Within DFT (r2SCAN), the (112) surface of TiAl2Si (I4/mmm) is found to have a surface energy γ of 1.27 J m⁻².
Within DFT (r2SCAN), the (2-1-12) surface of scandium vanadium carbide Sc3V6C8 (P31m) is found to have a surface energy γ of 1.63 J m⁻².
Within r2SCAN+rVV10, the (-111) surface of K2PbSnBr2Cl4 (P1) is found to have a surface energy γ of 0.24 J m⁻².
Within DFT (r2SCAN), the (0001) surface of aluminum chromium oxide AlCrO3 (P63/mmc) (remark: may be polar) is found to have a surface energy γ of 2.13 J m⁻².